{"formula": "laurite (RuS2)", "xc": "AM05", "computed band gap [eV]": 0.5, "observed": "band gap = 1.3 eV"}